Simulation summary

HSE06 hybrid DFT predicts that Ba2PtOsN2 (space group P-3m1) has a computed band gap of 1.70 eV.
GGA-PBE predicts that AgF4 (space group Cmce) has a volume of 16.7 Å³/atom.